| Formula | Symmetry | System | Functional | Closest scandium–arsenic distance, charge state 0 [Å] | off-center displacement of Sc (charge state 0) [Å] |
|---|---|---|---|---|---|
| CuAu-ordered GaAlAs2 | P-4m2 | Sc on Al's site, an ordered alloy | hybrid DFT (HSE06) | 2.59 | 0.02 |